Simulation summary

r2SCAN run on InP in F-43m, ordered alloy with B on 1 of 8 In sites, neutral In7BP8 cell of symmetry F-43m, in shear on (111) along [11-2], other stresses relaxed finished: distance between the In-P neighbours that the load stretches most (at 0% shear strain) = 2.614 Å, distance between the In-P neighbours that the load stretches most (at 1.4% shear strain) = 2.619 Å, distance between the In-P neighbours that the load stretches most (at 3.5% shear strain) = 2.628 Å, distance between the In-P neighbours that the load stretches most (at 7% shear strain) = 2.646 Å, distance between the In-P neighbours that the load stretches most (at 10.5% shear strain) = 2.666 Å, distance between the In-P neighbours that the load stretches most (at 14% shear strain) = 2.688 Å